DFT results

baddeleyite-type HfO<sub>2</sub>, Zr-W pair (Zr<sub>Hf</sub>–W<sub>Hf</sub>) | HSE06 (remark: some electrons of W_Hf–Zr_Hf(-3) may be the host's own) | E(−3/−1) - E<sub>VBM</sub> 5.30 eV | E<sub>CBM</sub> - E(−3/−1) 0.38 eV